Relaxed structures from a DFT study of the aqueous cleavage of the W-O bond of WO2(OH)-OWO2OH (a cluster model of WO3) by HF; 4 further explicit waters

They can include metastable forms and fragments. Learned potentials proposed many of the starting structures.

The reactants' complex (1 F, 11 H, 11 O and 2 W atoms, singlet), relaxed in B3LYP-D4 in a continuum of water:
25
pbc="F F F"
O 1.585 -1.991 0.573
W 2.596 -0.599 0.153
O 4.256 -0.97 0.55
O 2.078 0.794 1.112
O 2.441 -0.199 -1.715
W 1.176 0.425 -2.963
O 0.341 1.966 -2.382
O -0.014 -0.817 -3.234
O 1.968 0.771 -4.465
F -1.425 1.834 -0.657
O -0.3 1.681 1.5
O -1.464 -0.253 2.897
O -1.903 -0.738 -1.103
O -0.966 -1.926 0.888
H 0.647 1.332 1.339
H -0.419 1.935 -1.679
H -1.314 -0.9 -1.87
H -0.772 0.992 2.058
H -0.792 1.751 0.575
H -2.406 -0.134 3.105
H -1.03 -0.45 3.744
H -1.807 0.233 -0.929
H -1.359 -1.428 0.037
H -1.164 -1.35 1.684
H 0.049 -1.96 0.781

The products' complex (1 F, 11 H, 11 O and 2 W atoms, singlet), relaxed in B3LYP-D4 in a continuum of water:
25
pbc="F F F"
O -0.801 -0.613 2.359
W -1.727 0.691 1.616
O -0.7 2.127 1.486
O -3.253 1.015 2.698
O -2.171 0.201 -0.023
W 2.476 -0.663 -0.056
O 3.919 -1.579 -0.252
O 2.865 1.017 -0.316
O 0.779 -1.776 0.575
F 2.47 -0.533 1.87
O 1.621 -0.912 -1.766
O -0.428 0.979 -2.067
O -1.245 -2.228 -0.973
O 0.742 2.62 -0.575
H -3.891 1.71 2.457
H 0.293 -1.41 1.371
H -1.129 0.678 -1.444
H 1.612 2.153 -0.421
H 1.354 -1.799 -2.061
H 0.236 0.252 -2.064
H -1.774 -2.982 -0.669
H 0.045 -2.019 -0.087
H -1.739 -1.427 -0.679
H 0.203 2.503 0.287
H 0.242 1.993 -1.267

An intermediate (1 F, 11 H, 11 O and 2 W atoms, singlet), relaxed in B3LYP-D4 in a continuum of water:
25
pbc="F F F"
O 1.868 2.018 -2.462
W 0.763 1.014 -1.583
O 0.169 -0.243 -2.637
O -0.774 2.181 -1.489
O 0.644 0.876 0.325
W -0.143 0.719 2.043
O 0.692 1.98 2.89
O 0.647 -0.732 2.596
O -1.544 2.287 1.092
F -1.703 0.654 3.181
O -0.659 -2.286 -0.921
O 2.488 -0.226 -1.06
O -1.655 -0.558 0.862
O 1.754 -2.211 0.427
H -0.984 2.781 -2.222
H -1.4 2.362 0.113
H -1.215 -3.009 -1.249
H 3.009 -0.557 -1.811
H -2.496 2.139 1.218
H -0.464 -1.706 -1.691
H 2.256 -1.029 -0.468
H -2.32 -1.011 1.403
H -1.308 -1.233 0.213
H 0.91 -2.422 -0.033
H 1.463 -1.787 1.262

An intermediate (1 F, 11 H, 11 O and 2 W atoms, singlet), relaxed in B3LYP-D4 in a continuum of water:
25
pbc="F F F"
O 2.318 1.386 -1.336
W 1.105 0.24 -1.815
O 1.971 -0.95 -2.736
O 0.314 1.312 -3.221
O 0.928 -0.759 -0.157
W 0.064 -2.05 0.907
O 1.393 -3.082 1.328
O -0.769 -2.926 -0.356
O -1.702 -0.524 0.788
F -1.09 -2.531 2.391
O -0.49 1.483 -0.579
O -0.865 -0.928 -2.288
O 0.64 -0.533 2.506
O 0.738 2.058 1.717
H -0.293 0.879 -3.841
H -2.012 -0.182 1.641
H -0.885 2.228 -1.059
H -0.976 -1.731 -1.725
H -1.451 0.266 0.251
H -0.068 1.847 0.247
H -1.679 -0.413 -2.169
H 0.676 0.425 2.241
H 0.147 -0.574 3.342
H 1.649 2.371 1.585
H 0.337 2.688 2.339

The products' complex (1 F, 11 H, 11 O and 2 W atoms, singlet), relaxed in B3LYP-D4 in a continuum of water:
25
pbc="F F F"
O 0.67 -3.201 0.081
W 0.74 -1.473 -0.059
O 0.912 -0.503 -1.764
O 2.598 -1.097 0.284
O 0.098 -0.712 1.36
W -1.151 2.196 -0.072
O -2.196 0.928 -0.665
O -1.859 3.699 -0.528
O 0.238 2.054 -1.344
F -1.799 2.052 1.754
O -2.794 -3.272 0.468
O -1.271 -1.593 -0.87
O 0.573 2.484 1.19
O 2.921 1.642 0.598
H 3.272 -1.543 -0.256
H 0.579 1.138 -1.544
H -1.87 -2.221 -0.361
H -1.706 -0.699 -0.854
H 0.339 -0.781 -2.498
H -2.617 -3.201 1.42
H -3.741 -3.08 0.378
H 0.455 2.355 2.145
H 1.507 2.149 0.925
H 3.222 2.009 -0.248
H 2.882 0.666 0.46

The products' complex (1 F, 11 H, 11 O and 2 W atoms, singlet), relaxed in B3LYP-D4 in a continuum of water:
25
pbc="F F F"
O 1.953 1.475 2.675
W 0.574 0.95 1.773
O 0.525 1.996 0.373
O 1.335 -0.605 0.84
O 0.18 -0.783 3.29
W -0.372 -0.64 -2.995
O 0.143 -2.14 -3.688
O -1.884 -0.301 -3.774
O -1.024 -1.35 -1.296
F 0.753 0.525 -4.055
O -1.358 -0.016 0.97
O -0.755 1.736 2.939
O 1.505 -0.407 -1.765
O -0.725 1.358 -1.917
H 1.994 -1.149 1.298
H -0.621 -2.183 -1.005
H -1.776 -0.647 1.577
H -1.689 1.65 2.692
H 0.044 -0.491 4.207
H -1.251 -0.496 0.098
H 0.834 -1.501 3.329
H 2.067 0.36 -1.959
H 1.458 -0.495 -0.764
H -0.252 1.58 -1.071
H -1.66 1.574 -1.773

The reactants' complex (1 F, 11 H, 11 O and 2 W atoms, singlet), relaxed in B3LYP-D4 in a continuum of water:
25
pbc="F F F"
O 1.598 -1.889 0.664
W 2.602 -0.538 0.184
O 4.249 -0.919 0.561
O 2.129 0.955 1.132
O 2.436 -0.252 -1.671
W 1.167 0.36 -2.969
O 0.372 1.867 -2.413
O -0.062 -0.867 -3.214
O 1.966 0.67 -4.487
F -1.413 1.986 -0.855
O -0.196 1.709 1.59
O -1.526 -0.349 2.897
O -1.946 -0.733 -1.165
O -1.021 -1.899 0.844
H 1.124 1.257 1.33
H -0.623 1.952 -1.562
H -1.33 -0.874 -1.922
H -0.692 1.014 2.083
H -0.669 1.821 0.737
H -2.468 -0.21 3.091
H -1.128 -0.638 3.735
H -1.904 0.232 -1.003
H -1.405 -1.401 -0.009
H -1.242 -1.339 1.655
H -0.017 -1.914 0.766

The reactants' complex (1 F, 11 H, 11 O and 2 W atoms, singlet), relaxed in B3LYP-D4 in a continuum of water:
25
pbc="F F F"
O 1.965 -2.036 -1.923
W 1.083 -0.577 -1.63
O 2.307 0.59 -1.171
O 0.784 -0.12 -3.485
O 0.445 -0.899 0.152
W 0.261 -0.677 2.028
O 1.243 -1.976 2.614
O 0.336 0.388 3.639
O -1.393 -1.315 2.139
F -2.729 -1.56 0.131
O -0.417 1.328 -1.376
O -0.982 -1.47 -1.945
O 2.069 0.636 1.574
O -0.702 1.345 1.323
H 0.275 0.673 -3.716
H -2.202 -1.458 0.99
H -0.031 2.161 -1.698
H -1.625 -1.487 -1.196
H -1.272 1.241 -1.832
H -1.471 -1.22 -2.745
H 2.09 1.513 1.989
H 2.27 0.763 0.614
H -0.679 1.422 0.337
H 0.011 1.302 3.608
H -1.633 1.435 1.581

An intermediate (1 F, 11 H, 11 O and 2 W atoms, singlet), relaxed in B3LYP-D4 in a continuum of water:
25
pbc="F F F"
O 1.237 0.999 -3.367
W 1.051 0.04 -1.938
O 0.72 -1.558 -2.529
O -0.805 0.66 -1.514
O 0.614 -0.854 0.171
W 0.399 -0.241 2.047
O 1.646 0.964 1.912
O 1.146 -1.569 2.86
O -1.099 1.145 1.045
F -0.56 0.475 3.547
O 1.532 1.916 -0.659
O 2.88 -0.266 -1.4
O -1.502 -1.433 1.832
O -2.538 -1.29 -0.578
H -1.16 1.33 -2.119
H -0.999 2.08 1.282
H 0.836 2.593 -0.699
H 3.421 0.498 -1.145
H -1.04 1.085 0.045
H 1.656 1.721 0.301
H 0.293 -1.756 0.006
H -1.932 -1.421 0.915
H -1.417 -2.365 2.09
H -2.431 -2.115 -1.077
H -1.949 -0.638 -1.027
